Calculated properties

K2PtBr4 in P4/mmm was studied in PBEsol, where its mean clamped-ion dielectric constant equals 3.148 and its directionally averaged long-wavelength refractive index equals 1.774.

RbSeS2 in P1 was studied in r2SCAN (remark: doubtful: it relaxed to a cell whose proportions differ from the given one's by over 8%), where its mean clamped-ion dielectric constant equals 5.305 and its directionally averaged long-wavelength refractive index equals 2.303.

Within r2SCAN, orthorhombic Ti2N2S in Cmc21 is found to have a mean clamped-ion dielectric constant of 7.180 and a directionally averaged long-wavelength refractive index of 2.680.

Within PBEsol, cubic PtAl2In6O8 in Fm-3m (remark: doubtful) is found to have a mean clamped-ion dielectric constant of 6.946 and a directionally averaged long-wavelength refractive index of 2.635.

trigonal ordered NaSe0.25S0.75 in P3m1 was studied in PBEsol (remark: doubtful), where its mean clamped-ion dielectric constant equals 4.772 and its directionally averaged long-wavelength refractive index equals 2.184.

Within r2SCAN+D3(BJ)-ATM, Sr2In3GaO8 in R-3m is found to have a mean clamped-ion dielectric constant of 3.816 and a directionally averaged long-wavelength refractive index of 1.953.

Within PBEsol, Ge2SiN4 in R3m is found to have a mean clamped-ion dielectric constant of 6.290 and a directionally averaged long-wavelength refractive index of 2.508.

monoclinic Al2CaBa2P4 in C2/m was studied in r2SCAN+D4 (remark: doubtful), where its mean clamped-ion dielectric constant equals 8.092 and its directionally averaged long-wavelength refractive index equals 2.845.

wolframite-type NbGaO4 was studied in EV93, where its mean clamped-ion dielectric constant equals 5.193 and its directionally averaged long-wavelength refractive index equals 2.279.

orthorhombic ordered Mg0.5Hg0.5Te in Pmn21 was studied in PBEsol (remark: doubtful), where its mean clamped-ion dielectric constant equals 10.43 and its directionally averaged long-wavelength refractive index equals 3.230.

Within r2SCAN, chalcopyrite CdSiAs2 (remark: doubtful) is found to have a mean clamped-ion dielectric constant of 11.41 and a directionally averaged long-wavelength refractive index of 3.379. As measured, it has an electronic permittivity of 11.6 (in the basal plane).

TlHgInBr3Cl3 in P1 was studied in PBEsol, where its mean clamped-ion dielectric constant equals 4.067 and its directionally averaged long-wavelength refractive index equals 2.017.

K4TlInCl6 in C2/m was studied in PBEsol, where its mean clamped-ion dielectric constant equals 3.163 and its directionally averaged long-wavelength refractive index equals 1.779.

Within r2SCAN, orthorhombic Li3Sb in Immm (remark: doubtful) is found to have a mean clamped-ion dielectric constant of 8.691 and a directionally averaged long-wavelength refractive index of 2.948.

Within SOGGA, tetragonal InAgGeO4 in I-4 (remark: doubtful) is found to have a mean clamped-ion dielectric constant of 4.274 and a directionally averaged long-wavelength refractive index of 2.067.

Within PBEsol, rhombohedral Ag6AsPS6 in R3 is found to have a mean clamped-ion dielectric constant of 9.244 and a directionally averaged long-wavelength refractive index of 3.040.

monoclinic ZrTeS4 in P2/m was studied in EV93 (remark: doubtful), where its mean clamped-ion dielectric constant equals 10.94 and its directionally averaged long-wavelength refractive index equals 3.308.

orthorhombic K2TeI2Br2 in Fmmm was studied in PBEsol, where its mean clamped-ion dielectric constant equals 4.561 and its directionally averaged long-wavelength refractive index equals 2.136.

Within HLE16, KBiSe2 in R3m is found to have a mean clamped-ion dielectric constant of 6.939, a directionally averaged long-wavelength refractive index of 2.634 and a birefringence n_∥ − n_⊥ relative to the optic axis of -0.863.

Within PBEsol, orthorhombic Al2Ga5N7 in Imm2 is found to have a mean clamped-ion dielectric constant of 5.526 and a directionally averaged long-wavelength refractive index of 2.351.

Within AK13, tetragonal GaAlAgLiS4 in I-4 is found to have a mean clamped-ion dielectric constant of 4.299, a directionally averaged long-wavelength refractive index of 2.074 and a birefringence n_∥ − n_⊥ relative to the optic axis of 0.000.

Within N12, rhombohedral BiIn2NaI6 in R3 is found to have a mean clamped-ion dielectric constant of 5.096 and a directionally averaged long-wavelength refractive index of 2.257.

rhombohedral BiIr4As3S4 in R3 was studied in PBEsol, where its mean clamped-ion dielectric constant equals 17.20 and its directionally averaged long-wavelength refractive index equals 4.148.

tetragonal ReNa2RbO4 in I-4 was studied in PBEsol, where its mean clamped-ion dielectric constant equals 3.271 and its directionally averaged long-wavelength refractive index equals 1.809.